Simulation summary

chlorinated m-HfO2(-111) (2.3 terminal Cl/nm², 6.9 bridging Cl/nm²), reaction Cl* + Hf(NMe2)4 → NMe2* + HfCl(NMe2)3 (Hf(NMe2)4 = tetrakis(dimethylamido)hafnium), simulation cell cross-section 1.31 nm² by HSE06-D3(BJ)//r2SCAN+rVV10 (remark: r2SCAN+rVV10 missed its lab check on barriers; a lower path may exist; includes the strain of a crowded layer) => ETS − EIS, with the adsorbed state as initial state (IS) 1.54 eV, apparent activation energy relative to the separated reactants 0.62 eV
amorphous SiO2 after drying, with exposed, strained Si and a free OH coverage of 1.4 per nm², bis(ethylcyclopentadienyl)ruthenium adsorbed on a full inhibitor layer of aniline (bound by aniline → C6H6N* + H*; 1.4 per nm²), 1.45 nm² periodic slab, gas held at 10 Pa by transition-state theory on ωB97M-V//r2SCAN+rVV10 (remark: not checked against measurements; one patch of a glass that a learned potential made; the slab has a lower form; with estimated vibrations) => log10 θ_mol,eq (fractional, non-reactive) at 250 °C -4.7
clean TiN(100) surface, reaction Ru(tmm)(CO)3 → Ru(tmm)(CO)2* + CO* (Ru(tmm)(CO)3 = tricarbonyl(trimethylenemethane)ruthenium) at a full inhibitor layer of benzaldehyde (bound by benzaldehyde → benzaldehyde*; 2.2 per nm²), less one molecule per cell,, simulation cell cross-section 1.78 nm² by rev-vdW-DF2//r2SCAN+rVV10 (remark: not checked against measurements; a higher saddle may lie on the way; from a constrained structure, not a true saddle) => apparent activation energy relative to the separated reactants 0.05 eV, ETS − EIS, with the adsorbed state as initial state (IS) 0.80 eV, inhibitor-induced shift in transition-state energy (inhibited minus uninhibited surface, each at its best site) 0.34 eV
W(110) + (2×1)-O(3-fold hollow) at θ = 1/2, reaction RuO4 → RuO3* + O*, 1.13 nm² periodic slab, gas held at 10 Pa by transition-state theory on rev-vdW-DF2//r2SCAN+rVV10 (remark: this method missed its lab check on sticking probabilities; a higher saddle may lie on the way; a lower path may exist; other bonds change too) => base-10 logarithm of the reverse rate coefficient in s⁻¹ at 250 °C 10.7
(0001)-oriented Ru with a (2×2) superstructure of hcp-bound O (one O per four surface Ru atoms), (cyclopentadienyl)tris(dimethylamido)hafnium adsorbed, simulation cell cross-section 1.01 nm² by r2SCAN+rVV10 (remark: crowded by its periodic images; the adsorbed molecule has a nearly broken bond) => dipole moment change per cell upon adsorption (positive end outward = positive) 0.75 e Å, Φ(with adsorbate) − Φ(without adsorbate) -1.35 eV, ZPE correction to the adsorption energy 0.19 eV, harmonic entropy change of adsorption, ΔS_ads(250 °C, 1 bar) -304 J/(mol K)